- Ca2La4Sn2CN [I4/mmm]: DFT (r2SCAN) E_form -0.89 eV atom⁻¹
- AlIn3P2As2 [Amm2], uniaxial strain ∥ [001]: +1%: hybrid DFT (HSE06) unit cell dimension a 4.145 Å, cell length b 8.319 Å, c-axis lattice parameter 11.91 Å, mass density 4.715 g/cm³, average distance from each atom to its closest neighbor 2.501 Å, d_min(P–first shell) 2.457 Å
- Al8NP7 [P-4m2]: r²SCAN+D4 volume 18.7 Å^3/atom
- Co2NiAl [P4/mmm], at 12 GPa: DFT (LDA) lowest optical phonon frequency at Γ (imaginary shown as negative) 211.5 cm^-1
- CdZn2S3 [I-4m2], +1.5% biaxial strain in the (001) plane: PBE0 calculated lowest direct bandgap 3.436 eV
- Sc4Te3 [R-3m], on the lattice of Sc4Se3: r²SCAN+rVV10 density of states N(E) averaged over approximately EF ± 0.2 eV 0.501 states/eV per atom
- CaSr3Zn2 [P4mm]: SevenNet-0 (machine-learned potential) lowest optical phonon frequency at Γ (imaginary shown as negative) 29.24 cm^-1
- PtMoNbTi [F-43m]: BEEF-vdW lowest optical phonon frequency at Γ (imaginary shown as negative) 142.6 cm^-1
- La2Zn [P4/mmm]: DFT (LDA) (remark: doubtful: it includes the strain energy of another functional's geometry) E_form -0.17 eV atom⁻¹
- GaPdCr4S8 [F-43m]: DFT (PBEsol) E_form -0.68 eV atom⁻¹
- BiCu2KCl6 [R-3]: vdW-DF-cx volume 29.1 Å^3/atom
- Y6Cu2AlIn3 [I4mm]: DFT (r2SCAN) mass density 5.915 g/cm³, average distance from each atom to its closest neighbor 3.116 Å, unit cell dimension a 4.981 Å, c-axis lattice parameter 23.35 Å, mean distance between the copper site and the 8 closest atoms 3.010 Å
- TiAu4 [I4/m], +0.75% uniaxial strain along [100]: MACE-MPA-0 (machine-learned potential) volume 17.4 Å^3/atom
- PdCa2O4 [Cmmm]: DFT (r2SCAN) calculated lowest direct bandgap 1.655 eV
- Sr3As2P [P-62m]: hybrid DFT (HSE06) calculated band gap 0.73 eV
- PdIn [P6_3/mmc]: MACE-MPA-0 (machine-learned potential) (remark: without LO-TO splitting) highest-frequency Γ mode without LO–TO splitting 158 cm^-1